Calculated properties

Within r²SCAN+rVV10, a stack of MoS2, MoS2 and WS2 (bottom to top) in AbA BcB AbA stacking (stacking notation starts at the bottom, capitals mark anions, common in-plane lattice imposed on the layers) (remark: not checked against measurements) is found to have a transferred electron density Δn from layer 1 (lower) to layer 2 (upper) of 1.70 ×10¹² cm⁻² and a transferred electron density Δn from layer 2 (lower) to layer 3 (upper) of -2.59 ×10¹² cm⁻². a stack of MoSe2, MoSe2 and WSe2 (bottom to top) in AbA BcB AbA stacking (stacking notation starts at the bottom, capitals mark anions, common in-plane lattice imposed on the layers) was studied in r²SCAN+rVV10 (remark: not checked against measurements), where its transferred electron density Δn from layer 1 (lower) to layer 2 (upper) equals 1.42 ×10¹² cm⁻² and its transferred electron density Δn from layer 2 (lower) to layer 3 (upper) equals -2.46 ×10¹² cm⁻².